r2SCAN+SOC run on pyrochlore calcium pyroniobate, CB electrons finished: Seebeck coefficient at 600 K and a carrier concentration of 1e+18 cm⁻³ = -629 μV/K, Seebeck coefficient at 600 K and a carrier concentration of 1e+19 cm⁻³ = -432 μV/K, Seebeck coefficient at 600 K and a carrier concentration of 1e+20 cm⁻³ = -245 μV/K, Seebeck coefficient at 600 K and a carrier concentration of 1e+21 cm⁻³ = -114 μV/K
r2SCAN+SOC run on BiSbTe [No. 62], CB electrons (remark: The undoped crystal's own electrons and holes change the coefficient by 10 μV/K or more up to 10²⁰ per cm³ at 300 K, up to 10²⁰ at 600 K and up to 10²⁰ at 900 K, and the second set's often at heavier doping and lower temperature too. Those values hang on the overlap, and on giving electrons and holes the same relaxation time. r2SCAN can close a real gap. HSE06 gives these bands no gap) finished: Seebeck coefficient at 600 K and a carrier concentration of 1e+18 cm⁻³ = -22 μV/K, Seebeck coefficient at 600 K and a carrier concentration of 1e+19 cm⁻³ = -25 μV/K, Seebeck coefficient at 600 K and a carrier concentration of 1e+20 cm⁻³ = -58 μV/K, Seebeck coefficient at 600 K and a carrier concentration of 1e+21 cm⁻³ = -70 μV/K
r2SCAN+SOC run on LaBiO4 [No. 14], CB electrons finished: Seebeck coefficient at 600 K and a carrier concentration of 1e+18 cm⁻³ = -526 μV/K, Seebeck coefficient at 600 K and a carrier concentration of 1e+19 cm⁻³ = -331 μV/K, Seebeck coefficient at 600 K and a carrier concentration of 1e+20 cm⁻³ = -155 μV/K, Seebeck coefficient at 600 K and a carrier concentration of 1e+21 cm⁻³ = -56 μV/K
HSE06+SOC run on lutetium oxybromide [No. 129], p-type transport finished: Seebeck coefficient at 600 K and a carrier concentration of 1e+18 cm⁻³ = 680 μV/K, Seebeck coefficient at 600 K and a carrier concentration of 1e+19 cm⁻³ = 483 μV/K, Seebeck coefficient at 600 K and a carrier concentration of 1e+20 cm⁻³ = 291 μV/K, Seebeck coefficient at 600 K and a carrier concentration of 1e+21 cm⁻³ = 126 μV/K
r2SCAN+SOC run on K2Se2O7 [No. 15], CB electrons finished: Seebeck coefficient at 600 K and a carrier concentration of 1e+18 cm⁻³ = -548 μV/K, Seebeck coefficient at 600 K and a carrier concentration of 1e+19 cm⁻³ = -352 μV/K, Seebeck coefficient at 600 K and a carrier concentration of 1e+20 cm⁻³ = -168 μV/K, Seebeck coefficient at 600 K and a carrier concentration of 1e+21 cm⁻³ = -42 μV/K
HSE06+SOC run on Sn(PO4)F [No. 62], CB electrons finished: Seebeck coefficient at 600 K and a carrier concentration of 1e+18 cm⁻³ = -490 μV/K, Seebeck coefficient at 600 K and a carrier concentration of 1e+19 cm⁻³ = -295 μV/K, Seebeck coefficient at 600 K and a carrier concentration of 1e+20 cm⁻³ = -122 μV/K
HSE06+SOC run on SrNb4O11 [No. 182], p-type transport finished: Seebeck coefficient at 600 K and a carrier concentration of 1e+18 cm⁻³ = 765 μV/K, Seebeck coefficient at 600 K and a carrier concentration of 1e+19 cm⁻³ = 567 μV/K, Seebeck coefficient at 600 K and a carrier concentration of 1e+20 cm⁻³ = 372 μV/K, Seebeck coefficient at 600 K and a carrier concentration of 1e+21 cm⁻³ = 192 μV/K
HSE06 hybrid DFT run on Tb2O2Te [I4/mmm], electrons finished: Seebeck coefficient at 600 K and a carrier concentration of 1e+18 cm⁻³ = -685 μV/K, Seebeck coefficient at 600 K and a carrier concentration of 1e+19 cm⁻³ = -487 μV/K, Seebeck coefficient at 600 K and a carrier concentration of 1e+20 cm⁻³ = -288 μV/K, Seebeck coefficient at 600 K and a carrier concentration of 1e+21 cm⁻³ = -93 μV/K
r2SCAN+SOC run on Fe3Al2Si3 [No. 2], p-type transport (remark: The undoped crystal's own electrons and holes change the coefficient by 10 μV/K or more up to 10¹⁹ per cm³ at 600 K and up to 10²⁰ at 900 K, and the second set's often at heavier doping and lower temperature too. Those values hang on the gap, and on giving electrons and holes the same relaxation time. HSE06 gives these bands a gap of 1.00 eV) finished: Seebeck coefficient at 600 K and a carrier concentration of 1e+18 cm⁻³ = 298 μV/K, Seebeck coefficient at 600 K and a carrier concentration of 1e+19 cm⁻³ = 346 μV/K, Seebeck coefficient at 600 K and a carrier concentration of 1e+20 cm⁻³ = 242 μV/K, Seebeck coefficient at 600 K and a carrier concentration of 1e+21 cm⁻³ = 88 μV/K
HSE06+SOC run on Bi2In2Se5 [No. 164], p-type transport finished: Seebeck coefficient at 600 K and a carrier concentration of 1e+18 cm⁻³ = 13 μV/K, Seebeck coefficient at 600 K and a carrier concentration of 1e+19 cm⁻³ = 13 μV/K, Seebeck coefficient at 600 K and a carrier concentration of 1e+20 cm⁻³ = 17 μV/K, Seebeck coefficient at 600 K and a carrier concentration of 1e+21 cm⁻³ = 26 μV/K
HSE06+SOC run on titanium pyroarsenate [No. 15], p-type transport finished: Seebeck coefficient at 600 K and a carrier concentration of 1e+18 cm⁻³ = 758 μV/K, Seebeck coefficient at 600 K and a carrier concentration of 1e+19 cm⁻³ = 560 μV/K, Seebeck coefficient at 600 K and a carrier concentration of 1e+20 cm⁻³ = 362 μV/K, Seebeck coefficient at 600 K and a carrier concentration of 1e+21 cm⁻³ = 170 μV/K
r2SCAN+SOC run on pyrochlore cadmium pyrotantalate, p-type transport finished: Seebeck coefficient at 600 K and a carrier concentration of 1e+18 cm⁻³ = 816 μV/K, Seebeck coefficient at 600 K and a carrier concentration of 1e+19 cm⁻³ = 618 μV/K, Seebeck coefficient at 600 K and a carrier concentration of 1e+20 cm⁻³ = 419 μV/K, Seebeck coefficient at 600 K and a carrier concentration of 1e+21 cm⁻³ = 219 μV/K
HSE06+SOC run on AgAlSiSe4 [No. 82], p-type transport finished: Seebeck coefficient at 600 K and a carrier concentration of 1e+18 cm⁻³ = 723 μV/K, Seebeck coefficient at 600 K and a carrier concentration of 1e+19 cm⁻³ = 525 μV/K, Seebeck coefficient at 600 K and a carrier concentration of 1e+20 cm⁻³ = 329 μV/K, Seebeck coefficient at 600 K and a carrier concentration of 1e+21 cm⁻³ = 147 μV/K
r2SCAN+SOC run on cubic cadmium peroxide [No. 205], CB electrons finished: Seebeck coefficient at 600 K and a carrier concentration of 1e+18 cm⁻³ = -767 μV/K, Seebeck coefficient at 600 K and a carrier concentration of 1e+19 cm⁻³ = -569 μV/K, Seebeck coefficient at 600 K and a carrier concentration of 1e+20 cm⁻³ = -370 μV/K, Seebeck coefficient at 600 K and a carrier concentration of 1e+21 cm⁻³ = -166 μV/K
r2SCAN+SOC run on SrTa2V2O11 [No. 8], CB electrons finished: Seebeck coefficient at 600 K and a carrier concentration of 1e+18 cm⁻³ = -624 μV/K, Seebeck coefficient at 600 K and a carrier concentration of 1e+19 cm⁻³ = -426 μV/K, Seebeck coefficient at 600 K and a carrier concentration of 1e+20 cm⁻³ = -238 μV/K, Seebeck coefficient at 600 K and a carrier concentration of 1e+21 cm⁻³ = -106 μV/K
HSE06+SOC run on gallium tantalate [No. 12], CB electrons finished: Seebeck coefficient at 600 K and a carrier concentration of 1e+18 cm⁻³ = -732 μV/K, Seebeck coefficient at 600 K and a carrier concentration of 1e+19 cm⁻³ = -534 μV/K, Seebeck coefficient at 600 K and a carrier concentration of 1e+20 cm⁻³ = -336 μV/K, Seebeck coefficient at 600 K and a carrier concentration of 1e+21 cm⁻³ = -148 μV/K
r2SCAN+SOC run on CaYCuSe2S [No. 63], CB electrons finished: Seebeck coefficient at 600 K and a carrier concentration of 1e+18 cm⁻³ = -546 μV/K, Seebeck coefficient at 600 K and a carrier concentration of 1e+19 cm⁻³ = -349 μV/K, Seebeck coefficient at 600 K and a carrier concentration of 1e+20 cm⁻³ = -164 μV/K, Seebeck coefficient at 600 K and a carrier concentration of 1e+21 cm⁻³ = -48 μV/K
HSE06+SOC run on CaGaSbO5 [No. 15], CB electrons finished: Seebeck coefficient at 600 K and a carrier concentration of 1e+18 cm⁻³ = -452 μV/K, Seebeck coefficient at 600 K and a carrier concentration of 1e+19 cm⁻³ = -258 μV/K, Seebeck coefficient at 600 K and a carrier concentration of 1e+20 cm⁻³ = -96 μV/K
HSE06+SOC run on M-type yttrium tantalate, p-type transport finished: Seebeck coefficient at 600 K and a carrier concentration of 1e+18 cm⁻³ = 725 μV/K, Seebeck coefficient at 600 K and a carrier concentration of 1e+19 cm⁻³ = 527 μV/K, Seebeck coefficient at 600 K and a carrier concentration of 1e+20 cm⁻³ = 331 μV/K, Seebeck coefficient at 600 K and a carrier concentration of 1e+21 cm⁻³ = 156 μV/K
r2SCAN+SOC run on BiCuZrS4 [No. 74], CB electrons (remark: The undoped crystal's own electrons and holes change the coefficient by 10 μV/K or more up to 10¹⁸ per cm³ at 600 K and up to 10¹⁹ at 900 K, and the second set's often at heavier doping and lower temperature too. Those values hang on the gap, and on giving electrons and holes the same relaxation time. r2SCAN usually makes a gap too narrow. HSE06 gives these bands a gap of 0.87 eV) finished: Seebeck coefficient at 600 K and a carrier concentration of 1e+18 cm⁻³ = -263 μV/K, Seebeck coefficient at 600 K and a carrier concentration of 1e+19 cm⁻³ = -300 μV/K, Seebeck coefficient at 600 K and a carrier concentration of 1e+20 cm⁻³ = -154 μV/K, Seebeck coefficient at 600 K and a carrier concentration of 1e+21 cm⁻³ = -47 μV/K
r2SCAN+SOC run on wurtzite-stannite Ag2ZnGeS4, p-type transport (remark: The undoped crystal's own electrons and holes change the coefficient by 10 μV/K or more up to 10¹⁸ per cm³ at 900 K, and the second set's often at heavier doping and lower temperature too. Those values hang on the gap, and on giving electrons and holes the same relaxation time. r2SCAN usually makes a gap too narrow. HSE06 gives these bands a gap of 1.89 eV) finished: Seebeck coefficient at 600 K and a carrier concentration of 1e+18 cm⁻³ = 657 μV/K, Seebeck coefficient at 600 K and a carrier concentration of 1e+19 cm⁻³ = 459 μV/K, Seebeck coefficient at 600 K and a carrier concentration of 1e+20 cm⁻³ = 269 μV/K, Seebeck coefficient at 600 K and a carrier concentration of 1e+21 cm⁻³ = 114 μV/K
r2SCAN+SOC run on Ba2BiO4 [No. 1], CB electrons (remark: The undoped crystal's own electrons and holes change the coefficient by 10 μV/K or more up to 10¹⁸ per cm³ at 300 K, up to 10¹⁹ at 600 K and up to 10²⁰ at 900 K, and the second set's often at heavier doping and lower temperature too. Those values hang on the gap, and on giving electrons and holes the same relaxation time. r2SCAN usually makes a gap too narrow. HSE06 gives these bands a gap of 0.59 eV) finished: Seebeck coefficient at 600 K and a carrier concentration of 1e+18 cm⁻³ = -122 μV/K, Seebeck coefficient at 600 K and a carrier concentration of 1e+19 cm⁻³ = -186 μV/K, Seebeck coefficient at 600 K and a carrier concentration of 1e+20 cm⁻³ = -212 μV/K, Seebeck coefficient at 600 K and a carrier concentration of 1e+21 cm⁻³ = -54 μV/K
HSE06+SOC run on AgAsSe3F6 [No. 12], p-type transport finished: Seebeck coefficient at 600 K and a carrier concentration of 1e+18 cm⁻³ = 730 μV/K, Seebeck coefficient at 600 K and a carrier concentration of 1e+19 cm⁻³ = 532 μV/K, Seebeck coefficient at 600 K and a carrier concentration of 1e+20 cm⁻³ = 334 μV/K, Seebeck coefficient at 600 K and a carrier concentration of 1e+21 cm⁻³ = 140 μV/K
HSE06+SOC run on CaNb2O3(PO4)2 [No. 15], CB electrons finished: Seebeck coefficient at 600 K and a carrier concentration of 1e+18 cm⁻³ = -738 μV/K, Seebeck coefficient at 600 K and a carrier concentration of 1e+19 cm⁻³ = -540 μV/K, Seebeck coefficient at 600 K and a carrier concentration of 1e+20 cm⁻³ = -342 μV/K, Seebeck coefficient at 600 K and a carrier concentration of 1e+21 cm⁻³ = -151 μV/K